| formula | symmetry | case | functional | remark | ΔE<sub>form</sub> at ε<sub>vol</sub> = +1.5% (hydrostatic), q = -3, E<sub>F</sub> at VBM [meV] | strain-induced change in formation energy of the defect in charge state -3 with the Fermi level at the valence band maximum, most favourable orientation, (001) biaxial strain of +2% [meV] | ΔE<sub>form</sub> (+1% strain, uniaxial stress ∥ [110], q = -3, E<sub>F</sub> at VBM, most stable orientation) [meV] |
|---|---|---|---|---|---|---|---|
| zinc-blende Si<sub>0.5</sub>Ge<sub>0.5</sub> | F-43m | germanium–silicon divacancy (V<sub>Ge</sub>–V<sub>Si</sub>), ordered alloy, lowest-energy configuration for each charge state | HSE06 | the spin is unsure; a charge isn't stable at this strain; not checked against measurements | 262 | -306 | -67 |